Computed values

Q: What does DFT (r2SCAN) give for the (110) O6Sn2Zr surface in Pbcn?
A: The surface energy per unit area is 1.60 J/m².

Task: estimate the r2SCAN+U+rVV10 result for the (010) F5NaO2W surface in Fmm2.
Answer: ionisation energy 7.79 eV